DFT results

According to scalar-relativistic r2SCAN, the manganese–ruthenium neutral-atom pair in isolation (spin treatment: unrestricted, state: lowest found) has a net number of unpaired spins (0.6 Å apart) of 3, a net number of unpaired spins (0.7 Å apart) of 3, a net number of unpaired spins (0.8 Å apart) of 3, a net number of unpaired spins (0.9 Å apart) of 3, a net number of unpaired spins (1 Å apart) of 3 and a net number of unpaired spins (1.1 Å apart) of 3.
According to scalar-relativistic LDA, an isolated pair of neutral S and Br atoms (lowest electronic state found, spin-unrestricted) (remark: unlike r2SCAN's) has a net number of unpaired spins (0.5 Å apart) of 3.
According to scalar-relativistic r2SCAN, the lithium–nickel neutral-atom pair in isolation (spin treatment: unrestricted, state: lowest found) has a net number of unpaired spins (0.7 Å apart) of 1, a net number of unpaired spins (0.8 Å apart) of 1, a net number of unpaired spins (0.9 Å apart) of 1, a net number of unpaired spins (1 Å apart) of 1, a net number of unpaired spins (1.1 Å apart) of 1 and a net number of unpaired spins (1.2 Å apart) of 1.
At the scalar-relativistic r2SCAN level, the silicon–lutetium neutral-atom pair in isolation (spin treatment: unrestricted, state: lowest found) (remark: spin-contaminated, so the true ground state's may differ) shows a net number of unpaired spins (2.2 Å apart) of 1.
According to scalar-relativistic Hartree-Fock, the helium–technetium neutral-atom pair in isolation (spin treatment: unrestricted, state: lowest found) (remark: unlike r2SCAN's) has a net number of unpaired spins (0.07 Å apart) of 3, a net number of unpaired spins (1.4 Å apart) of 5 and a net number of unpaired spins (1.5 Å apart) of 5.
According to scalar-relativistic r2SCAN, the silicon–tellurium neutral-atom pair in isolation (spin treatment: unrestricted, state: lowest found) has a net number of unpaired spins (1.3 Å apart) of 0.00, a net number of unpaired spins (1.4 Å apart) of 0.00, a net number of unpaired spins (1.5 Å apart) of 0.00, a net number of unpaired spins (1.6 Å apart) of 0.00, a net number of unpaired spins (1.8 Å apart) of 0.00 and a net number of unpaired spins (2 Å apart) of 0.00.
At the scalar-relativistic PBE0 level, the selenium–silver neutral-atom pair in isolation (spin treatment: unrestricted, state: lowest found) (remark: unlike r2SCAN's) shows a net number of unpaired spins (0.35 Å apart) of 3.
At the scalar-relativistic r2SCAN level, the argon–tin neutral-atom pair in isolation (spin treatment: unrestricted, state: lowest found) shows a net number of unpaired spins (0.25 Å apart) of 0.00, a net number of unpaired spins (0.3 Å apart) of 0.00, a net number of unpaired spins (0.35 Å apart) of 0.00, a net number of unpaired spins (0.4 Å apart) of 0.00, a net number of unpaired spins (0.45 Å apart) of 2 and a net number of unpaired spins (0.5 Å apart) of 4.
According to scalar-relativistic CCSD(T), an isolated pair of neutral Cl and Hf atoms (lowest electronic state found, spin-unrestricted) (remark: unlike r2SCAN's) has a net number of unpaired spins (1.2 Å apart) of 1.
At the scalar-relativistic r2SCAN level, the hydrogen–phosphorus neutral-atom pair in isolation (spin treatment: unrestricted, state: lowest found) shows a net number of unpaired spins (0.6 Å apart) of 2, a net number of unpaired spins (0.7 Å apart) of 2, a net number of unpaired spins (0.8 Å apart) of 2, a net number of unpaired spins (0.9 Å apart) of 2, a net number of unpaired spins (1 Å apart) of 2 and a net number of unpaired spins (1.1 Å apart) of 2.
At the scalar-relativistic MP2 level, the boron–zirconium neutral-atom pair in isolation (spin treatment: unrestricted, state: lowest found) (remark: unlike r2SCAN's) shows a net number of unpaired spins (0.35 Å apart) of 1.
At the scalar-relativistic r2SCAN level, the oxygen–lutetium neutral-atom pair in isolation (spin treatment: unrestricted, state: lowest found) shows a net number of unpaired spins (1.1 Å apart) of 1, a net number of unpaired spins (1.2 Å apart) of 1, a net number of unpaired spins (1.3 Å apart) of 1, a net number of unpaired spins (1.4 Å apart) of 1 and a net number of unpaired spins (1.5 Å apart) of 1.
At the scalar-relativistic LDA level, the silicon–strontium neutral-atom pair in isolation (spin treatment: unrestricted, state: lowest found) (remark: unlike r2SCAN's) shows a net number of unpaired spins (0.7 Å apart) of 0.00.
At the scalar-relativistic r2SCAN level, the strontium–zirconium neutral-atom pair in isolation (spin treatment: unrestricted, state: lowest found) shows a net number of unpaired spins (1.3 Å apart) of 4, a net number of unpaired spins (1.4 Å apart) of 4, a net number of unpaired spins (1.5 Å apart) of 4, a net number of unpaired spins (1.6 Å apart) of 4, a net number of unpaired spins (1.8 Å apart) of 4 and a net number of unpaired spins (2 Å apart) of 4.
According to scalar-relativistic r2SCAN, the magnesium–xenon neutral-atom pair in isolation (spin treatment: unrestricted, state: lowest found) has a net number of unpaired spins (3.25 Å apart) of 0.00, a net number of unpaired spins (3.5 Å apart) of 0.00, a net number of unpaired spins (3.75 Å apart) of 0.00 and a net number of unpaired spins (4 Å apart) of 0.00.
At the scalar-relativistic MP2 level, an isolated pair of neutral C and Sr atoms (lowest electronic state found, spin-unrestricted) (remark: unlike r2SCAN's) shows a net number of unpaired spins (1.8 Å apart) of 0.00.
At the scalar-relativistic r2SCAN level, the iron–hafnium neutral-atom pair in isolation (spin treatment: unrestricted, state: lowest found) shows a net number of unpaired spins (0.35 Å apart) of 4, a net number of unpaired spins (0.4 Å apart) of 4, a net number of unpaired spins (0.45 Å apart) of 2, a net number of unpaired spins (0.5 Å apart) of 2, a net number of unpaired spins (0.6 Å apart) of 2 and a net number of unpaired spins (0.7 Å apart) of 2.
At the scalar-relativistic PBE0 level, the niobium–rhodium neutral-atom pair in isolation (spin treatment: unrestricted, state: lowest found) (remark: unlike r2SCAN's) shows a net number of unpaired spins (0.45 Å apart) of 2.
According to scalar-relativistic LDA, an isolated pair of neutral Na and Pt atoms (lowest electronic state found, spin-unrestricted) (remark: unlike r2SCAN's) has a net number of unpaired spins (0.7 Å apart) of 3.
At the scalar-relativistic r2SCAN level, the selenium–zirconium neutral-atom pair in isolation (spin treatment: unrestricted, state: lowest found) shows a net number of unpaired spins (2.2 Å apart) of 2.
According to scalar-relativistic LDA, the technetium–osmium neutral-atom pair in isolation (spin treatment: unrestricted, state: lowest found) (remark: unlike r2SCAN's) has a net number of unpaired spins (0.35 Å apart) of 3 and a net number of unpaired spins (0.4 Å apart) of 1.
At the scalar-relativistic r2SCAN level, an isolated pair of neutral Mg and In atoms (lowest electronic state found, spin-unrestricted) shows a net number of unpaired spins (1.1 Å apart) of 3, a net number of unpaired spins (1.2 Å apart) of 3, a net number of unpaired spins (1.3 Å apart) of 3, a net number of unpaired spins (1.4 Å apart) of 3, a net number of unpaired spins (1.5 Å apart) of 3 and a net number of unpaired spins (1.6 Å apart) of 3.
At the scalar-relativistic r2SCAN level, the titanium–cadmium neutral-atom pair in isolation (spin treatment: unrestricted, state: lowest found) shows a net number of unpaired spins (0.7 Å apart) of 4, a net number of unpaired spins (0.8 Å apart) of 4, a net number of unpaired spins (0.9 Å apart) of 4, a net number of unpaired spins (1 Å apart) of 4, a net number of unpaired spins (1.1 Å apart) of 4 and a net number of unpaired spins (1.2 Å apart) of 4.
According to scalar-relativistic ωB97M-V, a homonuclear pair of neutral tantalum atoms in isolation (spin treatment: unrestricted, state: lowest found) (remark: unlike r2SCAN's) has a net number of unpaired spins (0.45 Å apart) of 4, a net number of unpaired spins (1.8 Å apart) of 2 and a net number of unpaired spins (2 Å apart) of 2.